Calculated properties

Crystal; Symmetry; Method; Result
Mg6RhBi2; P-62m; DFT-r2SCAN; "n(Rh 4d) per atom summed over filled states 9.1; EF-referenced center of mass of the occupied Rh 4d partial DOS -1.97 eV; n(Bi 6s) per atom summed over filled states 1.9; EF-referenced center of mass of the occupied Bi 6s partial DOS -11.14 eV; n(Bi 6p) per atom summed over filled states 4.7; EF-referenced center of mass of the occupied Bi 6p partial DOS -2.62 eV"
Cs2VOF5; I4mm; r2SCAN shifted to the HSE06 gap; "RI at 589 nm (polarization ⊥ c) 1.57; refractive index along the c axis at 589 nm 1.70"
CePuH2Cl4; P-6m2; DFT-HSE06; calculated band-gap energy 3.36 eV
CoMn2TiO6; R3; r2SCAN+U shifted to the HSE06 gap; "calculated energy difference ΔE (absorption onset minus band gap) 0.10 eV; threshold energy for direct absorption of 10 per micrometer 1.92 eV; α_direct at λ = 589 nm 25 per μm; theoretical maximum power conversion efficiency of a 0.5 μm thick solar cell from direct absorption 24.4 %"
UCuP2; I4/mmm; DFT-r2SCAN; mean ε2 over 800–2500 nm (interband only, no Drude term) 21
Sc4IrGa3; P4/mmm; DFT-r2SCAN; "minimum Sc–Ir interatomic distance 2.80 Å; minimum Sc–Ga interatomic distance 2.88 Å"
ZrAsS; Immm; DFT-r2SCAN; calculated band-gap energy 0.00 eV
Sr3Ca2Ir; C2/c; r2SCAN+rVV10; "bare plasma frequency ωpl 2.11 eV; Fermi velocity vF (rms) 3.41 ×10⁵ m/s; figure of merit ρ0λ 40.0 ×10⁻¹⁶ Ω m²; smallest principal plasma frequency 1.96 eV; largest principal plasma frequency 2.34 eV; product of bulk resistivity and mean free path (ρ0λ) along the optimal axis 34.1 ×10⁻¹⁶ Ω m²"
Cu6GaO8Cl; Fm-3m; DFT-HSE06; calculated minimum direct band gap 0.61 eV
Mg3Cu2AgIn3; P-62m; DFT-r2SCAN; "hyperbolic bandwidth 0.00 eV; mean ε2 over 800–2500 nm (interband only, no Drude term) 54"
Tl2ZnSnCl6; P1; r2SCAN+SOC; r²SCAN bandgap including SOC 3.18 eV
Mg2MnNbO6; P1; r2SCAN+U; bulk modulus 167 GPa
Zr9Nb4O3; P6_3/mmc; DFT-r2SCAN; "n(Zr 4d) per atom summed over filled states 2.9; EF-referenced center of mass of the occupied Zr 4d partial DOS -1.70 eV; n(Nb 4d) per atom summed over filled states 4.3; EF-referenced center of mass of the occupied Nb 4d partial DOS -1.65 eV; n(O 2p) per atom summed over filled states 4.9; EF-referenced center of mass of the occupied O 2p partial DOS -6.76 eV"
CrRh2; I4/mmm; DFT-r2SCAN; "orbital-resolved DOS at EF for Cr 3d (eV⁻¹ per Cr atom) 0.69; orbital-resolved DOS at EF for Rh 4d (eV⁻¹ per Rh atom) 1.00"
Y4Ir13Si9; Pmmn; DFT-r2SCAN; "n(Y 4d) per atom summed over filled states 2.1; EF-referenced center of mass of the occupied Y 4d partial DOS -3.17 eV; n(Ir 5d) per atom summed over filled states 8.1; EF-referenced center of mass of the occupied Ir 5d partial DOS -3.47 eV; n(Si 3p) per atom summed over filled states 2.8; EF-referenced center of mass of the occupied Si 3p partial DOS -4.73 eV"
Mg3Rh4Si; R-3m; DFT-r2SCAN; "n(Rh 4d) per atom summed over filled states 8.7; EF-referenced center of mass of the occupied Rh 4d partial DOS -2.31 eV; n(Si 3p) per atom summed over filled states 2.9; EF-referenced center of mass of the occupied Si 3p partial DOS -4.20 eV"